Simulation summary

ωB97M-V/C-PCM//B3LYP-D4 gives the aqueous cleavage of the Ge-Si bond of Ge(SiH3)(OH)2-SiH3 (a cluster model of SiGe) by water (3 further explicit waters, in pure water, associative path) (remark: this method missed its lab check; the change with temperature is unreliable; ωB97M-V's barriers for Ge and SiGe are far above those from measured etch rates) a log10 of the Eyring rate per bond in s⁻¹ (80 °C, in pure water) of -13.0 and a log10 of the Eyring rate per bond in s⁻¹ (160 °C, in pure water) of -9.9.

B2GP-PLYP-D3(BJ)//ωB97X-D3(BJ) gives the gas-phase dissociative electron attachment e⁻ + PH2Et → PHEt⁻ + H (remark: not checked against measurements) a thermochemical threshold energy at 0 K of 2.47 eV.

ωB97M-V/SMD//B3LYP-D4 predicts that the aqueous reaction Si(OH)₃-NHSiH₃ + HF + H₃PO₄ (Si–N cleavage, silicon nitride cluster model) (3 additional explicit water molecules, 1 M preassociated etchant, associative pathway) (remark: this method missed its lab check; the change with temperature is unreliable; ωB97M-V's Si-N barriers are far below those from measured etch rates) has a Gibbs energy barrier at 80 °C (largest rise from the reactants or any minimum reached first) of 54.2 kJ/mol, a log10 of the Eyring rate per bond in s⁻¹ (80 °C, 1 mol/L of preassociated etchant) of 4.9, a Gibbs energy barrier at 160 °C (largest rise from the reactants or any minimum reached first) of 71.8 kJ/mol and a log10 of the Eyring rate per bond in s⁻¹ (160 °C, 1 mol/L of preassociated etchant) of 4.3.

PBE0-D3(BJ)//ωB97X-D3(BJ) gives the gas-phase ion-pair formation e⁻ + SiH2(NEt2)2 → SiH2(NEt2)⁻ + NEt2⁺ (rearranged) + e⁻ (remark: not checked against measurements) a thermochemical threshold energy at 0 K of 7.89 eV.

B2GP-PLYP-D3(BJ)//ωB97X-D3(BJ) gives the gas-phase ion-pair formation e⁻ + SnH(vinyl) → Sn(vinyl)⁺ + H⁻ + e⁻ (remark: not checked against measurements) a thermochemical threshold energy at 0 K of 8.69 eV.

r2SCAN+rVV10 gives HF on clean Rh(111) (non-dissociative adsorption, θ = 1.01 nm⁻²) a shortest bond from adsorbate F to surface Rh of 2.56 Å and a largest change in F-H bond length on adsorption of 0.017 Å.

B2GP-PLYP-D3(BJ)//ωB97X-D3(BJ) predicts that dissociative electron attachment to gas-phase BeS yielding S⁻ and Be (remark: not checked against measurements) has a thermochemical threshold energy at 0 K of 1.26 eV.

DFT (LDA) gives Pca2₁ Hf₀.₅Zr₀.₅O₂ with 6.25% Ga on cation sites, compensated by vacancies on 1.56% of O sites ((001) layer biaxially strained by 0%, one Hf₁₅Zr₁₅Ga₂O₆₃ quasirandom cell, no configurational averaging) (remark: not checked against measurements) a mean static permittivity (at fixed strain) of 24.7, a static permittivity normal to the film (at fixed strain) of 28.1, a mean optical permittivity of 5.27, a static permittivity along the long axis a (at fixed strain) of 20.5, a static permittivity along b (at fixed strain) of 25.4 and a static permittivity along the polar axis c (at fixed strain) of 28.1.

PBEsol on r2SCAN geometries gives an extra Rh atom in FSG dielectric (SiOF) (7% F) (energetically preferred site of each cell, arithmetic mean over cells) (remark: not checked against measurements; the glass is a bond-switching model; inside a band) a transition level above valence band (+3/+2) of -1.42 eV.

HSE06 on r2SCAN geometries predicts that an O atom (bonded to 1 In, 1 Ga and 1 Zn at 1.78 to 2.11 Å) in melt-quenched amorphous InGaZnO₄ (quench rate 3 K/ps) (quenched structure 8, no defects) (remark: such values missed their lab check; a learned potential made the glass) has a quadrupole coupling C_Q of ¹⁷O of -4.93 MHz.

scalar-relativistic r2SCAN gives the isolated neutral Sb–Os diatomic system (lowest-lying state found, measured from the free-atom dissociation limit) (remark: not checked against measurements; lacks spin-orbit coupling, which matters here) an interaction energy (1.8 Å apart) of 5.615 eV, an interaction energy (2 Å apart) of -0.447 eV and an interaction energy (2.2 Å apart) of -2.457 eV.

r2SCAN on r2SCAN+rVV10 geometries gives a C atom (in C6H6N; bonded to H and 2 C; one of 5 alike) of the adsorbed product of the step OH* + aniline → NHPh* + H2O on α-cristobalite SiO2(101) with 4.9 single silanols per nm² (coverage 0.61 per nm²) (remark: the product may have lower forms) a Bader charge of C (ground state) of 0.03 e, a Bader charge of C (with the core hole, counting its charge) of -1.25 e, an adsorbate's gain of Bader electrons with the core hole (which overstates the charge transfer) of 0.10 and a range of the initial-state C 1s shifts over the like atoms (highest less lowest) of 0.30 eV.